Calculated properties

| Crystal | Space group | Case | Functional | Remark | Result |
|---|---|---|---|---|---|
| In4B2AsP5 | Cm | - | PBEsol | - | crystal density 4.842 g cm⁻³; mean nearest-neighbour distance 2.180 Å; a 6.763 Å; cell length b 11.48 Å; cell parameter along the c axis 6.763 Å; cell angle beta (conventional cell) 111.8 ° |
| BVS4 | I-4 | (100) surface, 5.0 Å film | PBEsol | - | mean nearest-neighbour distance 1.981 Å; film thickness t from the outermost nuclear positions 2.389 Å; shortest interatomic distance 1.949 Å |
| GeBi2SeTe3 | R3m | - | HSE06 | doubtful: the step to a band edge, which was taken from another method's bands, may not hold here | calculated energy band gap 0.41 eV |
| Cu2ScAlO4 | P2/m | neutral point defect Cu_Al, 32-atom supercell | vdW-DF-C09 | - | net spin magnetic moment per cell 1.924 μB; largest single-site spin moment (m_max) 0.648 μB |